Calculated properties

LaGd2CuO6 (P-1, No. 2) by derived from displacements and Berry phases for the dielectric response (r2SCAN+U) → lowest polar vibration 117 cm⁻¹
hematite (Fe2O3) by derived from displacements and Berry phases for the dielectric response (r2SCAN+U) → lowest polar vibration 234 cm⁻¹